Computed values

DyPt2Si2 (space group P4/nmm, no. 129); r2SCAN; Dy 5d orbital occupancy per atom: 2.2; occupied Dy 5d band centre relative to E_F: -3.02 eV; Pt 5d orbital occupancy per atom: 8.9; occupied Pt 5d band centre relative to E_F: -4.65 eV; Si 3p orbital occupancy per atom: 2.9; occupied Si 3p band centre relative to E_F: -4.42 eV